Computed values

ScAl5N6 [P31m], (10-10) surface, 4.8 Å film; r2SCAN+D3(BJ); E_vac − E_VBM: 5.83 eV
Ni2PtF8 [C2/m], (0 0 1) face, 12.5 Å thick film; GAM (remark: not the ground state); E_vac − E_VBM: 6.96 eV
Ge4Se3Te [P21/m], sheet, 1 layer; HSE06; E_vac − E_VBM: 4.74 eV
CsSnBi [P63mc], (11-20) face, 9.2 Å thick film; HSEsol; E_vac − E_VBM: 3.57 eV
Cs2AgAuCl2Br4 [I4/mmm], (100) surface, 3.8 Å film; HSE06; E_vac − E_VBM: 6.89 eV
CuGePS [R3m], (11-20) face, 9.3 Å thick film; r2SCAN+rVV10+SOC; E_vac − E_VBM: 5.15 eV
SnSSe [F-43m], (1 1 0) face, 9.4 Å thick film; PBEsol; E_vac − E_VBM: 5.47 eV
MgPbSnS3 [P3m1], (11-20) face, 7.9 Å thick film; HISS; E_vac − E_VBM: 5.29 eV
orthorhombic calcium titanate [Pnma], (0 0 1) face, 10.7 Å thick film; r2SCAN; E_vac − E_VBM: 6.40 eV
RbMgIrCl6 [P312], (11-20) face, 9.4 Å thick film; PBEsol; E_vac − E_VBM: 6.09 eV
AgBiF4 [I41md], (1 1 0) face, 10.8 Å thick film; HLE17; E_vac − E_VBM: 8.91 eV
ZnInAsSe [R3m], (11-20) surface, 4.2 Å film; r2SCAN; E_vac − E_VBM: 5.64 eV
BaAlSnH [P3m1], (11-20) face, 9.1 Å thick film; vdW-DF-cx; E_vac − E_VBM: 3.91 eV
GaAlBAs3 [Imm2], (1 0 0) face, 7.5 Å thick film; PBEsol; E_vac − E_VBM: 4.62 eV
BaPbHgO2Br2 [Cm], (0 1 0) face, 4.1 Å thick film; r2SCAN+rVV10; E_vac − E_VBM: 6.15 eV
Pb5HgTe6 [C2/m], (0 1 0) face, 13.5 Å thick film; r2SCAN; E_vac − E_VBM: 4.75 eV
BiInSb2Se6 [Cm], freestanding sheet, 1-layer slab; LDA (remark: doubtful); E_vac − E_VBM: 5.65 eV
BaOsF6 [R-3], (11-20) surface, 7.5 Å film; r2SCAN; E_vac − E_VBM: 5.58 eV
Ba2ZnAsSb [P21/m], (1 0 0) face, 14.9 Å thick film; LDA; E_vac − E_VBM: 3.17 eV
PdSnS4 [P2/m], freestanding sheet, 2 ML; rVV10; E_vac − E_VBM: 6.28 eV
KAuCdS2 [P2/c], (0 1 0) face, 10.7 Å thick film; r2SCAN+rVV10; E_vac − E_VBM: 5.16 eV
Ta2RuNiSi2 [R3m], (11-20) face, 10.2 Å thick film; r2SCAN+rVV10; E_vac − E_VBM: 4.44 eV
CdAlSbS [R3m], (11-20) face, 4.3 Å thick film; PBEsol; E_vac − E_VBM: 5.58 eV
Ba2AuP [R-3m], (11-20) face, 18.5 Å thick film; r2SCAN; E_vac − E_VBM: 3.24 eV
Ag2AlBO4 [I-4], (1 0 0) face, 7.2 Å thick film; r2SCAN+rVV10; E_vac − E_VBM: 5.73 eV
HfSn2S3Se3 [R3], freestanding sheet, 1-layer slab; HSE06+D3 (remark: doubtful); E_vac − E_VBM: 6.63 eV
AgIn2SbTe2 [Cmc21], (100) surface, 13.7 Å film; HSE06; E_vac − E_VBM: 4.78 eV
IrAsTe [P21/c], (1 0 0) face, 12.4 Å thick film; SCAN+rVV10; E_vac − E_VBM: 4.96 eV
O3-nickel dioxide, freestanding sheet, 3 ML; r2SCAN+D3(BJ); E_vac − E_VBM: 8.54 eV
Sn4PtS10 [C2/m], sheet, 2 layers; r2SCAN+D3(BJ); E_vac − E_VBM: 6.72 eV
Zn2SiF8 [C2/m], (1 0 0) face, 8.7 Å thick film; r2SCAN+D3(BJ); E_vac − E_VBM: 8.80 eV
Sr2AlGeP [P21/m], (0 1 0) face, 4.2 Å thick film; HSE06; E_vac − E_VBM: 2.61 eV